## Sc₃MgIn₂ (C2/m)
r2SCAN results
field gradient Vzz (Mg): -0.08 ×10²¹ V/m²
field gradient's asymmetry (Mg): 0.54
quadrupole coupling size (Mg): 0.379 MHz
highest NQR line (Mg): 0.108 MHz

## CuAu3In (Pmmn)
r2SCAN results
states at the Fermi level per eV per atom of its element (Cu 3d): 0.12
states at the Fermi level per eV per atom of its element (Au 5d): 0.11
states at the Fermi level per eV per atom of its element (In 5s): 0.13
states at the Fermi level per eV per atom of its element (In 5p): 0.48

## Na₂BaSiO₄ (I4̄2m)
r2SCAN results
electron mass (in the ab plane): 0.43 m_e
electron mass (along c): 0.49 m_e

## Sr₂Pd₃CuGe₄ (P4̄m2)
r2SCAN results
absorption of a small sphere in water (400 to 700 nm): 24 μm²/μm³
absorption of a small sphere in water (700 to 1350 nm): 8.7 μm²/μm³